DFT results

With PBEsol, we obtain for Pt3Pd3Co (R3m) (spins alternating (0001) planes) a net magnetization of 0.00 μB/atom.

Calculations on CoMn2S2O4 (Cm) (+1.6% uniaxial strain along [010]) with rev-vdW-DF2 yield a net magnetization of 0.57 μB/atom.

With r²SCAN-L, we obtain for SnCr4S8 (F-43m) (spins parallel) a net magnetization of 0.92 μB/atom.

With HSE06, we obtain for CrSn2Te2F2 (P-4m2) (+3% biaxial strain in the (001) plane) (remark: not the ground state) a net magnetization of 0.00 μB/atom.

Calculations on Ga3Pu (Pm-3m) with LDA (VWN) yield a net magnetization of 0.00 μB/atom.

With HSE06, we obtain for MnCaBaO4 (Fmm2) a net magnetization of 0.00 μB/atom.

With r²SCAN-L, we obtain for AlAgPtRu (F-43m) a net magnetization of 0.22 μB/atom.

With N12, we obtain for PtFe7 (I4/mmm) a net magnetization of 2.28 μB/atom.

With LDA, we obtain for MnY2S4 (Fd-3m) a net magnetization of 0.71 μB/atom.

With r²SCAN, we obtain for ZnNiFe2C (P4/mmm) (spins up-up-down) a net magnetization of 0.34 μB/atom.

Calculations on Al2MnGeO6 (R3) (on the lattice of MnAl2SnO6) with HSE06 yield a net magnetization of 0.50 μB/atom.

Calculations on Ni9CrSc2 (P4/mmm) (+1.5% uniaxial strain along [001]) with r²SCAN yield a net magnetization of 0.08 μB/atom.